First-principles data

[PBEsol at r²SCAN's lattice] beta-Si3N4, V_N-Mg_Si associate, q = -1, point group Cs: mean Mg–N distance (defect Mg to 3 N neighbours) = 1.945 Å